Simulation summary

Ba2ZrTiO6 in No. 99, neutral point defect V_O (next to 2 Zr), 40 atoms/cell by DFT (PBE) (remark: doubtful) => M_tot per cell 0.000 Bohr magnetons